formula  case  functional  remark  result
Fe-substituted polar orthorhombic Hf0.5Zr0.5O2 with Fe on 6.25% of cation sites and 1.56% of the O sites vacant to compensate it  stress-free, one quasi-random Hf15Zr15Fe2O63 cell  r²SCAN+rVV10  -  effective coordination number of Fe 5.3; mean bond length of Fe 2.038 Å; effective coordination number of Hf 6.7; mean bond length of Hf 2.127 Å; effective coordination number of Zr 6.7; mean bond length of Zr 2.141 Å
unimolecular decomposition of AsOCl(g) to AsO(g) and Cl(g)  -  r²SCAN-D4//ωB97X-D3(BJ)  not checked against measurements  bond dissociation energy at 0 K 3.54 eV
the aqueous half-reaction [WO(OH)2(H2O)3]²⁺ + e⁻ ⇌ [WO(OH)2(H2O)3]⁺  -  PBE0-D3(BJ)/SMD//B3LYP-D4 with no outer waters and a literature proton hydration energy  the same calculation in ωB97M-V/SMD missed its lab check; the method's mean absolute error on like measurements is 0.38 V  standard reduction potential vs SHE 0.42 V
a-Ga2O3  O atom (bonded to 3 Ga at 1.84 to 2.04 Å), defect-free, quenched sample 1  HSE06 on r²SCAN geometries  such values missed their lab check; a learned potential made the glass  quadrupole coupling C_Q of ¹⁷O 6.54 MHz
AlN  Pt at the Al position (Pt_{Al}), neutral, 3 unpaired electrons, averaged over directions  r²SCAN + T-matrix and Boltzmann transport  this method missed its lab check; leaves out scattering by the defect's spin or reorientation  lattice thermal conductivity at 300 K (1e17 defects/cm³) 341 W/(m K); lattice thermal conductivity at 300 K (1e18 defects/cm³) 323 W/(m K); lattice thermal conductivity at 300 K (1e19 defects/cm³) 261 W/(m K); lattice thermal conductivity at 300 K (1e20 defects/cm³) 122 W/(m K); lattice thermal conductivity at 300 K (1e21 defects/cm³) 28.2 W/(m K)
clean (110)-oriented RuAl surface  C atom (bonded to 3 H and C) of intact adsorbed HNEtMe, coverage 1.00 per nm²  r²SCAN ΔSCF on r²SCAN+rVV10 geometries  its lab check passed, but had no case like this  core-level C 1s binding energy (from the Fermi level, calibrated to one measured line) 284.90 eV
amorphous Si2N2O with surface coverages of 1.7 nm⁻² for NH2, 3.4 nm⁻² for OH and 3.4 nm⁻² for NH  SnCl4 adsorbed, 1.18 nm² cell  transition-state theory on optB88-vdW//r²SCAN+rVV10  not checked against measurements; one patch of a glass that a learned potential made; the slab has a lower form  Arrhenius activation energy of molecular desorption (250 °C) 1.16 eV; log10 of the rate constant of molecular desorption in s⁻¹ (150 °C) 4.6; log10 of the rate constant of molecular desorption in s⁻¹ (250 °C) 7.2; log10 of the rate constant of molecular desorption in s⁻¹ (350 °C) 9.0; log10 of the rate constant of molecular desorption in s⁻¹ (450 °C) 10.3
amorphous InGaZnO4 quenched at 270 K/ps  In atom (with a share of the trapped electrons; neighbours O at 2.06, 2.42 and 2.43 Å; nearest metal Zn at 3.14 Å; 2.84 Å from the defect) at interstitial H (charge -1; as a hydroxyl; nearest metals In at 2.6 Å, In at 2.7 Å, Ga at 2.8 Å, In at 2.8 Å and In at 3.0 Å)  r²SCAN ΔSCF  not checked against measurements; a learned potential made the glass; metals trap two of the electrons, and in HSE06 such forms are almost never as stable as charge +1; includes a lasting rearrangement of the glass; without the cell's charged background, about 0.2 eV higher per unit of positive charge  core-level In 3d binding-energy shift (relative to its element's mean in the defect-free film) -0.47 eV